Computed values

Formula	Space group	Case	Method	Remark	Result
Zr₃WN₆	Ia3̄	-	r2SCAN	no self-trapped carrier was found	STH binding energy 0.00 eV
Mg₇Sc₁₆CrO₃₂ (210)	P4̄3m	-	r2SCAN	-	specific surface energy 1.7 J/m²
MgCuAs	Pnma	-	PBEsol	-	density ρ 5.60 g/cm³; signed distance to the hull of all other phases (positive above) -33 meV per atom; DOS at the Fermi level 0.02 per eV per atom
ScPtAl (210)	Pnma	-	r2SCAN	-	specific surface energy 1.5 J/m²
PdSnSe₃ (001)	C2/m	-	r2SCAN+rVV10	-	specific surface energy 0.2 J/m²
ZnMnFe₄O₈ (310)	F4̄3m	-	r2SCAN	-	specific surface energy 1.3 J/m²
TaNb₄C₄	I4/m	neutral C-site vacancy (V_C)	r2SCAN	-	change in net spin moment caused by a single vacancy 0.00 Bohr magnetons
ordered Mg₀.₅Hg₀.₅SiAs₂	I4̄	Co dopant on a Si site (Co_Si)	the study of a defect (r2SCAN, against HSE06's band edges)	-	defect formation energy at mid-gap under the most favorable growth conditions 2.12 eV; defect formation energy E_f (most stable site, EF at mid-gap, growth conditions favoring the defect) 2.12 eV
Pb₁₈TiSiO₂₂ (100)	I4	-	r2SCAN+rVV10	-	specific surface energy 0.6 J/m²
Ga4Bi3As	I-42m	-	r2SCAN+rVV10	-	elongation of the crystal's equilibrium form 1; equilibrium morphology flatness 1; percentage area of the main crystallographic form in the equilibrium habit 64 %; Wulff-averaged surface energy 0.571 J/m²; formation energy of a 5 nm nanoparticle 0.056 eV/atom; equilibrium morphology sphericity 0.91
Cu16Hg6InGe8SbS32	Cm	no spin	r2SCANh	-	density ρ 5.25 g/cm³
Y2CdGe2	P4/mbm	(310) surface	r2SCAN	-	workfunction 3.7 eV
AgMg₂InSe₄	Pmn2₁	-	r2SCAN	-	average volume per atom 27 A^3/atom
Nb₁₅MoB₁₆	Cmm2	-	r2SCAN	-	computed E_gap 0.0 eV
BaAg₂SiS₄	I222	-	a fit to the RPA's screening (on r2SCAN's bands)	-	inverse screening length 1.29 Å⁻¹
Fe₅(PO₄)₄	P1̄	-	r2SCAN	-	density ρ 3.62 g/cm³; signed distance to the hull of all other phases (positive above) 1 meV per atom; cohesive energy per atom 5.36 eV/atom